## SnNiAuIn [#156]
r2SCAN results
ρph(300 K) in the ab plane: 6.958 μΩ cm
phonon-limited electrical resistivity ρc at room temperature: 19.48 μΩ cm
λ: 0.414
electron mean free path λ (300 K): 11.38 nm

## α-chromium
WC results
average DOS within approximately ±0.4 eV of the Fermi level: 0.752 states/eV per atom

## Al₄Nb₂La [#139]
r2SCAN results
average DOS within approximately ±0.2 eV of the Fermi level: 0.817 states/eV per atom

## Zr3CN2 [Immm]
HSE06 results
average DOS within approximately ±0.2 eV of the Fermi level: 0.233 states/eV per atom

## SnInAsSe [P3m1]
rev-vdW-DF2 results
modulus of rigidity (Hill average): 18.20 GPa
Young's modulus E in the Hill approximation: 45.59 GPa
elastic stiffness constant C11: 76.18 GPa
elastic stiffness constant C12: 20.13 GPa
elastic stiffness constant C13: 19.74 GPa

## NbTaS₂ [#162]
r2SCAN results
ρ: 9.090 g/cm³
mean NN distance: 2.516 angstrom
length of lattice vector a: 5.668 angstrom
cell length c: 6.657 angstrom
mean Nb–neighbor distance (6 nearest neighbors): 2.519 angstrom
mean Ta–neighbor distance (6 nearest neighbors): 2.517 angstrom

## PdCd2Au [Fmmm]
r2SCAN results
remark: doubtful: the cell and its end members may not have kept one structure
mixing energy relative to PdAu₃ and PdCd₃ in the I4/mmm structure: -132.7 meV per atom

## Ti3Si4C7 [R3m]
r2SCAN results
formation energy per atom: -0.27 eV/atom